Calculated properties

At the PBEsol level, Mg3Sb2P4 (space group #215) shows a density of states within about 0.4 eV of the Fermi level of 0.249 states/eV per atom. At the PBE level, the (100) surface of α-PbO2 (space group Pbcn) (10.1 Å film) shows an ionization energy of 7.78 eV. At the MACE-MPA-0 (machine-learned potential) level, a (11-20)-oriented surface of ordered Cs0.5Rb0.5H (space group #166) (8.6 Å thick film) shows a surface energy of 0.28 J/m². According to PBE, the (010) surface of LiSrSbS3 (space group P21/c) (12.4 Å film) has a mean distance to the nearest neighbour of 2.486 Å, a distance between the film's outermost nuclei of 11.50 Å and a shortest distance between two atoms of 2.321 Å. According to vdW-DF-cx, a (0 0 1)-oriented surface of Pd3Ni (space group #15) (6.6 Å thick film) has a magnetic moment of 0.43 μB per atom. According to PBE+D3(BJ), a 2D form of Sn3SSe5 (space group #8) (2 monolayers) (remark: doubtful) has an electron effective mass of 0.32 electron masses. At the PBEsol level, the point defect As_Se in Th2N2Se (space group #139) (on 1 of 5 sublattice sites) shows a lattice constant a of 3.978 Å, a lattice constant c of 12.48 Å, a mean distance from the doped site to its 22 nearest neighbours of 3.706 Å and a change in volume per atom of -0.287 %. According to PBEsol, a (1 0 0)-oriented surface of Co2NiSi6 (space group #139) (3.8 Å thick film) (remark: doubtful: it includes the strain energy of another functional's geometry) has a surface energy of 1.83 J/m². At the r2SCAN+D3(BJ) level, the point defect Ti_Sb (next to 3 Se and 3 Te) in Sb2SeTe2 (space group #160) (on 1 of 14 sublattice sites) shows a net spin moment of the cell of 1.001 μB and a largest spin moment on one atom of 0.831 μB. At the PBE level, the (010) surface of Cd3HgS2Se2 (space group Cm) (8.6 Å film) shows a surface energy of 0.22 J/m². According to rigid-ion Morse (force field), a (1 0 0)-oriented surface of MgCo3O4 (space group #12) (9.5 Å thick film) (remark: not the ground state) has a surface energy of 2.50 J/m². At the AM05 level, the neutral point defect Hf_i in t-HfO2 (Hf-rich environment, 24 atoms per supercell) (remark: doubtful: it includes the strain energy of another functional's geometry) shows a formation energy of 3.92 eV. According to SCAN, the point defect Sb_Te (site 4 of 4) in ordered W0.5Mo0.5Te2 (space group #11) (dopant: Sb, 12.5%) has a density of states within about 0.4 eV of the Fermi level of 0.296 states/eV per atom. According to HSE06@PBE, a (001) slab of MgS (film thickness ~10 Å) has a calculated smallest direct gap of 4.264 eV. According to PBE, a (0 1 0)-oriented surface of Ta2O5 (space group #65) (13.1 Å thick film) has an ionization energy of 5.60 eV. According to r2SCAN0, a neutral O vacancy (site 1 of 6) in Pb3ZrTi2O9 (space group P4mm) (30-atom cell) has a calculated gap between filled and empty levels of 2.531 eV. At the HSE06@PBE level, a (1 0 0)-oriented surface of ordered Sn0.5Si0.5O2 (space group #113) (4.5 Å thick film) shows a calculated band gap of 4.31 eV. At the LDA level, Na2LiN3O6 (space group #44) shows a calculated band gap of 2.01 eV. According to LDA, Cd3Br2Cl4 (space group #2) has a formation energy of -1.42 eV per atom. According to HSE06@PBE, a (1 1 0)-oriented surface of ordered Mg0.5Zn0.5Te (space group #26) (7.8 Å thick film) has an electron affinity of 3.19 eV. At the LDA level, HfTe2 (space group #164) shows a formation energy of -0.82 eV per atom. At the PBE level, Ba2Sr2BiSb (space group #44) shows a density of states within about 0.4 eV of the Fermi level of 0.492 states/eV per atom. According to PBEsol, a (1 1 0)-oriented surface of ScTaRuFe (space group #99) (4.4 Å thick film) has a work function of 4.04 eV. According to PBEsol, the (001) surface of AlN (space group Fm-3m) (6.1 Å film) has a surface energy of 1.55 J/m².